Calculated properties

| Crystal | System | Method | Remark | Energy of the segregated solute minus that at its most stable site in bulk Rh [eV] |
|---|---|---|---|---|
| Cu diffusion within the Σ5 symmetric tilt grain boundary with (310) boundary plane and [001] tilt axis in fcc Rh | - | RPBE | the same calculation in r2SCAN missed its lab check | -0.15 |
| B diffusion along the Rh(111)/Ta-terminated WC-type TaN(0001) coincidence interface | 16:13 surface unit cells, twist angle 13.9°, in-plane strain in TaN of 1.5% and 1.5% | r2SCAN | this method missed its lab check; an idealized interface | -0.27 |
| Au diffusion along the coincidence interface of Rh(111) with Al-terminated α-Al2O3(0001) | 3:1 surface unit cells, twist angle 30°, in-plane strain in Al2O3 of -2.2% and -2.2% | PBEsol | the same calculation in r2SCAN missed its lab check; an idealized interface; the cell's two interfaces act on each other across the thin layer | -0.24 |
| Al diffusion along the Si-terminated 3C-SiC(111)/Rh(111) coincidence interface | 4:3 surface unit cells, twist angle 30°, in-plane strain in SiC of 0.7% and 0.7% | RPBE | the same calculation in r2SCAN missed its lab check; an idealized interface | -0.07 |